Compound & Symmetry & Functional & Remark & Energy of mixing from WMoO4 and WMoS4 in the Cmmm structure [meV/atom] \\
\hline
WMoS3O & Amm2 & GGA-PBE & doubtful: it includes the strain energy of another functional's geometry & 100.3 \\